DFT results

At the DFT (r2SCAN) level, trigonal HfV₂SiC₄ (P3m1, #156) shows an energy of formation of -0.14 eV per atom.